DFT results

Q: What does HSE06 give for Sr1 Te2 (Pnma, #62)?
A: The calculated largest energy gap near the Fermi level is 0.923 eV and the calculated gap between the highest occupied and lowest unoccupied levels is 0.923 eV.

Task: estimate the HSE06 result for the (11-20) Pb3 S3 Se1 Sn1 surface (R3m, #160) (8.4 Å film).
Answer: CBM depth below vacuum 3.1 eV